Simulation summary

## Sn2PdRhLa (space group No. 129)
r2SCAN results
C_abs/V of a small sphere in water (400–700 nm): 21 μm²/μm³
C_abs/V of a small sphere in water (700–1350 nm): 6.7 μm²/μm³

## C11H19NO6 (space group No. 4)
r2SCAN+rVV10 results
V/N: 8.3 Å^3/atom

## Cu3SeS (space group No. 186)
r2SCAN results
450 nm reflectance: 24 %
550 nm reflectance: 21 %
633 nm reflectance: 13 %
650 nm reflectance: 11 %

## Cu2EuBaS2F2 (space group No. 99)
r2SCAN results
energy separation to the next valence band of the same spin: 0.00 eV
magnitude of the VBM offset between spin channels: 1.54 eV

## tetragonal Heusler SnFeRh2
r2SCAN results
⟨q_Bader⟩(Rh): -0.68 e
⟨q_Bader⟩(Fe): 0.69 e
⟨q_Bader⟩(Sn): 0.66 e

## Ti6AuBi (space group Pm-3)
r2SCAN results
magnetic moment per atom: 0.00 μB/atom

## MgAuZn3 (space group P21/m)
r2SCAN results
⟨q_Bader⟩(Mg): 1.60 e
⟨q_Bader⟩(Au): -1.49 e
⟨q_Bader⟩(Zn): -0.04 e

## Bi4AlSr4 (space group No. 137)
r2SCAN+rVV10 results
heat of formation: -0.89 eV per atom

## Sb2S3 (space group C2/m), 121Sb Mössbauer spectrum
r2SCAN+rVV10 results
average isomer shift relative to InSb: -5.51 mm/s

## MgPd4Ga2Al (space group R-3m)
r2SCAN results
modulus of rigidity: 45.1 GPa
tensile modulus: 123 GPa
Poisson's ratio: 0.36
calculated density: 8.73 g cm⁻³
bulk modulus −V(∂P/∂V): 142 GPa
universal anisotropy index A^U: 1.5

## SrAuSn2 (space group Cmcm)
r2SCAN results
DOS(E_F): 0.32 per eV per atom

## SnNb4B2As (space group No. 187)
r2SCAN results
Drude plasma frequency: 3.44 eV
v_F,rms: 4.45 ×10⁵ m/s
ρ_0 × λ: 20.0 ×10⁻¹⁶ Ω m²
minimum plasma frequency: 3.39 eV
max. plasma freq.: 3.47 eV
resistivity × MFP along the best axis: 18.8 ×10⁻¹⁶ Ω m²